First-principles data

PBEsol on HSE06 geometries run on α-gallium nitride, nearest-neighbor Ca_{Ga}–Mn_{Ga} pair, charge +1, spin 1, about Cs symmetry, nucleus: Ga with 4 N at 1.93 to 2.07 Å, 3.17 Å from the atom with the most spin (remark: the isotropic part lacks core polarization) finished: isotropic ⁶⁹Ga hyperfine coupling a = 26.6 MHz, axial ⁶⁹Ga hyperfine coupling b (A∥ = a + 2b) = 1.94 MHz
PBEsol on HSE06 geometries run on monoclinic gallium(III) oxide, nearest-neighbor Be_{Ga}–In_{Ga} pair, charge +1, spin 1, on the Ga site with 4 O at a mean 1.84 Å and the Ga site with 6 O at a mean 2.00 Å, about C1 symmetry, nucleus: Ga with 4 O at 1.82 to 1.93 Å, 3.2 Å from the atom with the most spin (remark: the isotropic part lacks core polarization) finished: isotropic ⁶⁹Ga hyperfine coupling a = -28.3 MHz, axial ⁶⁹Ga hyperfine coupling b (A∥ = a + 2b) = 0.62 MHz